| Crystal | System | Functional | Remark | Result |
|---|---|---|---|---|
| bare Cu(111) | ordered monolayer of the alcohol C4H10O (R-OH → RO* + ½ H2, R = butyl), 4.55 molecules per nm², 1 per cell | optB88-vdW on rev-vdW-DF2 geometries | this kind of calculation missed its lab check; such changes were mostly too negative; noisy by about 0.05 eV | WF shift vs. uncoated substrate -1.60 eV |
| unmodified molybdenum (110) | ordered monolayer of the phosphonic acid C12H24F3O3P (R-PO(OH)2 → RPO3H* + ½ H2, R = 12,12,12-trifluorododecyl), 3.58 molecules per square nanometre, with 1 in the computational cell | optB88-vdW on rev-vdW-DF2 geometries | this kind of calculation missed its lab check; such changes were mostly too negative; noisy by about 0.05 eV | WF shift vs. uncoated substrate -0.85 eV |
| bare W(110) | ordered monolayer of the sulfonic acid C8H18O3S (R-SO3H → RSO3* + ½ H2, R = octyl), 4.72 molecules per nm², 1 per cell | rev-vdW-DF2 | this kind of calculation missed its lab check; such changes were mostly too negative | WF shift vs. uncoated substrate -3.48 eV |
| bare α-Al2O3(0001) | ordered monolayer of the thiol C11H24S (R-SH → RS* + H*, R = undecyl, H* on a surface anion), 2.56 molecules per nm², 1 per cell | BEEF-vdW on rev-vdW-DF2 geometries | this kind of calculation missed its lab check; such changes were mostly too negative | work function change upon coating (vacuum level shift, no band bending) 0.27 eV |
| bare anatase TiO2(101) | ordered monolayer of the thiol C12H26S (R-SH → RS* + H*, R = dodecyl, H* on a surface anion), 3.45 molecules per nm², 2 per cell | BEEF-vdW on rev-vdW-DF2 geometries | this kind of calculation missed its lab check; such changes were mostly too negative; protons moved, so the layer isn't quite the equation's product | work function change upon coating (vacuum level shift, no band bending) -1.62 eV |
| unmodified ruthenium (0001) | ordered monolayer of the carboxylic acid C5H10O2 (R-COOH → RCOO* + ½ H2, R = butyl), 5.29 molecules per square nanometre, with 1 in the computational cell | rev-vdW-DF2 | this kind of calculation missed its lab check; such changes were mostly too negative | WF shift vs. uncoated substrate -1.86 eV |
| bare monoclinic HfO2(001) substrate | ordered monolayer of the thiol C10H5F17S (R-SH → RS* + H*, R = 1H,1H,2H,2H-perfluorodecyl, H* on a surface anion), 3.79 molecules per square nanometre, with 1 in the computational cell | rev-vdW-DF2 | this kind of calculation missed its lab check; such changes were mostly too negative | work function change upon coating (vacuum level shift, no band bending) 0.35 eV |